{"compound": "SrPt2GeAl", "space_group": "No. 119", "method": "MACE-MPA-0 (machine-learned potential)", "remark": "without LO-TO splitting", "highest optical phonon frequency at Γ [1/cm]": 247}